Relaxed structures from a DFT study of F on O's site in amorphous InGaZnO4 of low density (4.75 g/cm³)

They can include metastable forms and reference structures, such as a clean host or a free molecule. Learned potentials proposed many of the starting structures, and made any amorphous part.

A periodic cell (1 F, 24 Ga, 24 In, 95 O and 24 Zn atoms, charge -1), relaxed in r2SCAN:
168
Lattice="13.9776 0 0 0 13.9776 0 0 0 13.9776" pbc="T T T"
Zn 8.59 12.626 0.037
O 2.243 1.208 0.147
O 13.251 0.284 0.211
O 12.727 3 0.2
O 13.235 10.148 0.189
Zn 4.171 0.582 0.296
In 0.493 4.341 0.268
O 10.546 12.623 0.288
O 2.266 5.655 0.538
O 10.718 5.319 0.712
O 10.227 9.636 0.701
Ga 10.645 7.802 0.795
O 8.809 7.432 1.024
Ga 8.915 5.606 1.06
In 11.654 11.033 1.163
O 7.558 11.514 1.207
In 5.265 7.466 1.279
Zn 10.756 3.511 1.385
O 6.284 9.204 1.428
Ga 12.855 1.593 1.452
In 8.35 9.494 1.482
Ga 2.034 7.027 1.712
O 3.374 8.312 1.652
In 0.904 12.118 1.73
O 0.292 7.602 1.786
O 4.208 11.412 1.92
O 5.821 3.589 2.031
Ga 5.976 10.981 2.022
O 4.702 0.674 2.054
Zn 1.973 1.294 2.143
O 12.909 12.462 2.249
O 1.355 10.195 2.305
O 0.196 4.624 2.352
O 11.404 7.372 2.433
O 2.948 2.958 2.473
Ga 3.144 9.98 2.52
O 0.196 1.758 2.647
O 11.537 2.29 2.606
O 8.716 4.773 2.713
O 2.084 13.447 2.667
Ga 4.707 2.357 2.851
O 5.588 6.399 3.037
In 13.066 6.296 3.093
O 12.02 10.122 3.131
Zn 3.909 13.162 3.111
Zn 6.814 4.71 3.241
Ga 1.931 4.227 3.312
O 2.38 6.114 3.295
Zn 13.972 9.334 3.443
O 8.993 9.679 3.453
O 6.205 10.872 3.867
Ga 12.593 11.753 3.92
In 13.136 2.954 4.015
In 10.84 8.641 4.041
Ga 4.064 6.062 4.085
O 3.48 9.854 4.292
In 9.878 5.078 4.425
O 12.029 4.814 4.469
O 5.226 2.148 4.569
O 13.242 7.8 4.573
Ga 7.727 10.242 4.641
O 11.203 12.671 4.642
O 0.04 11.001 4.733
O 0.961 3.708 4.772
O 3.579 4.468 4.846
O 9.739 7.05 4.858
O 4.354 13.076 4.949
O 6.733 5.174 5.15
Zn 6.354 7.127 5.11
Zn 11.437 0.32 5.431
In 4.691 11.12 5.412
O 4.464 7.138 5.469
O 12.724 1.647 5.596
Zn 3.187 8.485 5.61
O 7.233 8.739 5.649
O 8.309 11.702 5.628
Zn 5.195 3.71 5.653
O 9.293 3.739 5.846
Zn 10.206 11.482 5.776
Zn 4.957 0.7 5.871
O 10.455 9.551 5.967
Zn 2.046 4.564 6.088
Zn 0.386 10.422 6.438
Zn 12.338 4.883 6.465
In 8.982 8.073 6.53
O 1.525 8.563 6.548
O 6.78 0.495 6.625
In 13.633 7.464 6.677
Ga 7.347 12.733 6.807
O 0.276 5.432 6.902
In 7.64 4.495 7.001
O 3.979 9.719 7.045
O 5.934 11.603 7.103
O 10.726 0.799 7.274
Zn 10.072 2.706 7.262
O 11.729 6.487 7.39
O 4.073 1.414 7.486
O 5.754 3.758 7.488
O 8.554 6.261 7.519
O 13.121 9.283 7.511
O 10.95 11.852 7.537
In 12.794 1.602 7.687
O 11.832 3.51 7.762
O 2.617 4.519 7.92
O 1.402 11 7.965
Ga 2.457 9.411 8.085
In 11.221 9.852 8.126
Zn 3.994 3.247 8.206
O 8.34 13.205 8.306
Ga 10.155 13.287 8.333
O 8.463 3.046 8.416
Zn 4.883 10.891 8.407
In 7.33 1.154 8.546
Ga 0.884 4.485 8.46
Ga 10.176 6.505 8.456
O 9.84 8.357 8.489
O 0.405 2.675 8.568
O 13.495 0.067 8.928
Ga 4.109 0.724 9.178
O 2.68 13.534 9.277
O 1.492 8.533 9.394
Zn 0.007 9.78 9.386
Ga 2.174 11.816 9.474
O 3.538 10.581 9.609
In 1.234 1.085 9.655
O 10.167 5.218 9.717
O 5.781 0.499 9.818
In 12.009 4.321 9.764
O 13.915 5.198 9.846
O 12.265 10.467 9.832
O 3.163 2.176 9.987
F 10.744 2.502 9.967
In 12.633 12.504 10.115
O 10.688 13.287 10.052
Ga 8.992 3.319 10.249
O 8.241 1.467 10.471
O 0.724 11.548 10.544
Zn 1.957 7.983 11.125
Zn 9.555 0.244 11.312
Zn 0.846 5.311 11.536
O 2.593 6.295 11.599
O 1.19 0.908 11.676
In 6.548 0.855 11.819
O 11.883 4.142 11.825
O 11.216 0.926 12.241
In 2.909 2.258 12.172
O 12.737 12.385 12.187
O 0.931 8.964 12.375
O 4.549 0.779 12.488
O 1.413 3.73 12.511
In 0.305 10.965 12.533
O 8.1 13.564 12.485
Ga 8.514 3.534 12.662
Ga 11.489 2.645 12.774
O 4.146 3.83 12.844
O 6.935 2.581 12.925
Ga 3.391 5.503 13.044
Zn 11.777 5.658 13.008
O 13.76 5.994 13.121
Ga 11.798 13.505 13.248
Ga 0.963 0.149 13.291
O 11.615 7.575 13.269
O 9.893 2.845 13.714
In 13.608 8.079 13.746
O 1.369 12.369 13.677
O 7.821 4.918 13.764
O 5.037 6.12 13.778
In 5.871 4.065 13.973

A periodic cell (1 F, 24 Ga, 24 In, 95 O and 24 Zn atoms, charge -1), relaxed in HSE06:
168
Lattice="13.9776 0 0 0 13.9776 0 0 0 13.9776" pbc="T T T"
In 5.857 4.044 0.002
O 13.212 10.125 0.136
Zn 8.596 12.599 0.062
O 13.238 0.31 0.222
O 2.228 1.194 0.16
O 12.719 3.006 0.203
In 0.469 4.377 0.239
Zn 4.132 0.546 0.321
O 10.557 12.585 0.284
O 2.258 5.669 0.501
O 10.7 5.327 0.683
O 10.222 9.609 0.716
Ga 10.645 7.774 0.782
O 8.807 7.416 1.006
Ga 8.907 5.596 1.056
In 11.665 10.993 1.145
O 7.541 11.482 1.207
In 5.247 7.454 1.266
Zn 10.756 3.526 1.392
O 6.273 9.181 1.394
In 8.334 9.469 1.444
Ga 12.862 1.623 1.465
Ga 2.026 7.023 1.69
O 0.285 7.577 1.729
O 3.372 8.305 1.673
In 0.92 12.117 1.749
O 4.205 11.394 1.925
O 5.829 3.574 2.03
Ga 5.965 10.945 2.02
O 4.702 0.674 2.071
Zn 1.962 1.298 2.163
O 12.92 12.421 2.22
O 0.196 4.645 2.317
O 1.348 10.195 2.307
O 11.41 7.37 2.426
O 2.953 2.952 2.498
Ga 3.135 9.974 2.533
O 11.546 2.31 2.616
O 0.189 1.771 2.671
O 8.74 4.77 2.718
O 2.086 13.446 2.677
Ga 4.714 2.355 2.866
O 5.583 6.373 3
In 13.074 6.303 3.082
O 12.002 10.121 3.128
Zn 3.911 13.164 3.129
Zn 6.83 4.709 3.236
Ga 1.91 4.231 3.282
O 2.392 6.097 3.257
O 8.943 9.654 3.416
Zn 13.967 9.35 3.468
O 6.175 10.825 3.867
Ga 12.579 11.757 3.9
In 13.127 2.955 4.042
In 10.777 8.651 3.982
Ga 4.067 6.057 4.053
O 3.441 9.896 4.313
In 9.874 5.074 4.448
O 12.018 4.812 4.47
O 13.332 7.774 4.548
O 5.239 2.172 4.584
Ga 7.708 10.221 4.632
O 11.209 12.694 4.62
O 0.016 11.02 4.736
O 0.948 3.742 4.75
O 9.727 7.049 4.828
O 3.594 4.488 4.852
O 4.354 13.076 4.969
Zn 6.355 7.124 5.13
O 6.774 5.189 5.153
O 4.463 7.162 5.41
In 4.684 11.126 5.421
Zn 11.417 0.33 5.452
O 12.714 1.655 5.616
Zn 5.226 3.754 5.649
Zn 3.192 8.499 5.614
O 8.297 11.704 5.576
O 7.261 8.726 5.66
Zn 10.193 11.487 5.724
Zn 4.966 0.715 5.876
O 9.295 3.767 5.894
O 10.458 9.558 5.901
Zn 2.051 4.577 6.071
Zn 0.409 10.445 6.437
Zn 12.328 4.911 6.486
In 9.019 8.07 6.51
O 6.789 0.466 6.626
O 1.535 8.571 6.562
In 13.645 7.482 6.651
Ga 7.353 12.705 6.786
O 0.27 5.444 6.907
In 7.659 4.54 7.047
O 3.989 9.71 7.062
O 5.948 11.575 7.091
O 10.725 0.809 7.295
Zn 10.059 2.717 7.312
O 11.731 6.567 7.307
O 4.144 1.452 7.524
O 5.76 3.865 7.492
O 8.627 6.278 7.547
O 13.134 9.3 7.491
O 10.931 11.871 7.484
In 12.792 1.621 7.697
O 11.829 3.533 7.801
O 2.609 4.516 7.908
O 1.427 11.011 7.972
Ga 2.463 9.415 8.089
In 11.248 9.902 8.082
Zn 4.022 3.291 8.215
O 8.342 13.177 8.288
Ga 10.156 13.28 8.331
Ga 0.877 4.461 8.436
O 9.851 8.45 8.442
Zn 4.926 10.847 8.42
In 7.297 1.088 8.548
O 0.45 2.637 8.502
O 8.418 3.013 8.454
Ga 10.251 6.619 8.479
O 13.464 0.097 8.966
Ga 4.092 0.743 9.202
O 2.662 13.553 9.264
O 1.514 8.558 9.409
Zn 0.023 9.805 9.369
Ga 2.195 11.824 9.486
O 3.569 10.611 9.627
In 1.222 1.09 9.671
O 5.761 0.485 9.843
In 11.979 4.356 9.796
O 13.924 5.128 9.843
O 12.281 10.51 9.788
O 10.338 5.508 9.853
O 3.148 2.174 10.019
F 10.692 2.526 9.951
In 12.639 12.521 10.138
O 10.677 13.247 10.05
Ga 8.895 3.145 10.305
O 8.212 1.36 10.472
O 0.745 11.552 10.556
Zn 1.998 8.005 11.136
Zn 9.532 0.145 11.337
Zn 0.875 5.295 11.512
O 2.612 6.295 11.583
O 1.187 0.908 11.688
O 11.87 4.093 11.835
In 6.519 0.808 11.851
In 2.904 2.248 12.191
O 12.772 12.409 12.197
O 11.175 0.898 12.27
O 0.961 8.972 12.39
O 4.536 0.759 12.515
O 1.427 3.729 12.527
In 0.327 10.965 12.537
O 8.061 13.516 12.506
Ga 8.495 3.493 12.709
Ga 11.474 2.616 12.793
O 4.149 3.818 12.845
O 6.914 2.545 12.937
Ga 3.397 5.492 13.027
Zn 11.749 5.662 12.95
O 13.746 5.992 13.065
Ga 0.945 0.148 13.299
O 11.615 7.572 13.258
Ga 11.805 13.494 13.27
O 9.885 2.827 13.74
In 13.606 8.067 13.707
O 1.352 12.373 13.698
O 7.806 4.885 13.778
O 5.037 6.106 13.775

A periodic cell (24 Ga, 24 In, 96 O and 24 Zn atoms), relaxed in r2SCAN:
168
Lattice="13.9776 0 0 0 13.9776 0 0 0 13.9776" pbc="T T T"
In 5.897 4.096 0.089
O 13.424 0.085 0.15
O 2.167 1.263 0.22
O 13.281 10.185 0.249
O 10.53 12.534 0.202
O 12.884 2.877 0.338
Zn 4.037 0.592 0.357
In 0.614 4.249 0.417
O 2.376 5.61 0.656
O 10.191 9.618 0.695
Ga 10.624 7.83 0.911
Ga 9.032 5.438 1.143
O 8.846 7.287 1.055
O 7.561 11.495 1.112
O 10.827 4.924 1.19
In 11.625 11.014 1.177
Ga 12.931 1.331 1.411
In 5.254 7.464 1.385
O 6.278 9.204 1.495
In 8.324 9.441 1.481
O 3.358 8.32 1.627
In 0.839 12.042 1.567
O 11.162 1.037 1.72
Zn 10.632 2.973 1.79
Ga 2.042 7.015 1.77
O 0.311 7.623 1.816
O 4.231 11.428 1.915
Ga 6.009 11.02 2.026
O 4.663 0.69 2.081
O 5.704 3.657 2.122
O 12.89 12.464 2.226
Zn 1.75 1.321 2.263
O 1.39 10.237 2.386
O 2.8 2.938 2.525
O 0.24 4.623 2.461
O 11.381 7.399 2.533
Ga 3.178 9.984 2.51
O 1.965 13.439 2.521
O 8.604 4.796 2.833
O 13.882 1.667 2.911
Ga 4.584 2.373 2.86
Zn 3.776 13.157 3.036
In 13.087 6.336 3.112
O 5.536 6.458 3.181
O 12.02 10.149 3.156
Zn 6.738 4.75 3.342
Ga 1.911 4.262 3.442
O 2.347 6.176 3.405
O 8.996 9.636 3.443
Zn 11.077 0.461 3.519
Zn 0.027 9.39 3.498
O 10.989 2.402 3.949
O 6.305 10.98 3.864
Ga 12.592 11.804 3.922
In 10.851 8.702 4.128
Ga 4.012 6.112 4.225
O 3.679 9.78 4.235
In 13.042 3.042 4.304
In 9.995 5.122 4.349
O 12.121 5.036 4.54
O 11.246 12.87 4.538
O 5.008 2.172 4.601
O 13.356 7.851 4.596
Ga 7.801 10.282 4.666
O 13.973 11.047 4.784
O 0.969 3.622 4.884
O 3.505 4.493 4.924
O 4.128 13.053 4.898
O 9.939 7.051 5.063
Zn 6.338 7.138 5.226
O 6.645 5.15 5.266
In 4.747 11.172 5.359
O 8.376 11.773 5.606
Zn 4.903 0.607 5.731
Zn 5.156 3.727 5.674
O 4.465 7.087 5.673
Zn 3.33 8.558 5.655
O 7.277 8.758 5.662
Zn 10.29 11.751 5.8
O 9.374 3.898 5.875
Zn 10.419 2.316 5.953
O 10.407 9.697 5.997
O 6.808 0.554 6.193
Zn 1.998 4.474 6.214
O 12.37 2.905 6.376
O 1.652 8.725 6.539
Zn 0.379 10.5 6.482
Zn 12.344 4.834 6.618
In 13.94 7.526 6.606
In 8.99 8.073 6.6
Ga 7.385 12.87 6.697
In 7.707 4.437 7.009
O 0.281 5.515 7.029
O 4.061 9.841 7.046
O 5.944 11.777 7.032
O 10.676 0.849 7.18
O 5.797 3.572 7.502
O 13.129 9.204 7.492
O 8.403 6.277 7.626
O 4.508 1.276 7.68
O 10.737 11.923 7.666
O 2.566 4.402 8.02
O 1.406 11.092 7.964
In 6.789 1.461 8.092
In 12.354 1.71 8.15
O 11.628 5.759 8.139
Ga 2.547 9.565 8.111
In 11.21 9.889 8.058
Zn 4.016 3.202 8.305
O 8.133 13.543 8.254
Ga 9.958 13.498 8.267
O 8.262 2.931 8.43
Zn 4.912 11.09 8.362
O 9.976 8.232 8.466
Ga 0.841 4.541 8.629
Ga 9.938 6.361 8.662
O 0.18 2.809 8.776
O 13.43 0.121 9.013
O 2.655 13.639 9.301
Ga 4.146 0.724 9.413
O 11.204 2.875 9.442
O 1.564 8.633 9.373
Zn 0.02 9.839 9.373
Ga 2.132 11.92 9.492
O 3.568 10.752 9.563
In 1.155 1.179 9.66
O 12.248 10.524 9.737
Ga 9.429 3.328 9.767
O 5.905 0.766 9.963
O 3.179 2.241 9.994
In 12.002 4.702 10.046
O 0.013 5.385 10.027
O 10.585 13.6 9.978
O 9.805 5.163 10.061
In 12.452 12.569 10.075
O 0.68 11.575 10.515
Zn 1.934 8 11.093
O 8.841 2.428 11.267
Zn 9.652 0.538 11.398
O 1.298 0.931 11.668
Zn 0.876 5.399 11.732
O 2.619 6.391 11.742
In 6.423 0.794 11.985
O 11.754 4.212 12.062
O 12.587 12.295 12.127
In 2.912 2.321 12.206
O 11.392 0.966 12.279
O 0.73 8.918 12.256
O 8.154 13.711 12.433
O 4.414 0.702 12.515
In 0.211 10.951 12.457
O 1.454 3.764 12.582
O 4.213 3.864 12.856
Ga 11.57 2.644 12.97
Ga 8.494 3.08 12.993
Ga 3.459 5.539 13.123
Ga 1.096 0.085 13.236
O 6.824 2.37 13.253
O 13.801 5.931 13.349
Ga 11.826 13.482 13.28
Zn 11.838 5.483 13.51
O 11.624 7.417 13.465
O 1.458 12.274 13.547
O 7.954 4.704 13.809
In 13.602 8.065 13.794
O 9.967 2.669 13.924
O 5.125 6.13 13.854
Zn 8.606 12.627 13.934
